When Cu$_{21}$Si$_2$Ge (space group Immm) is calculated with DFT-PBEsol, the average volume per atom is 11.5 A^3/atom.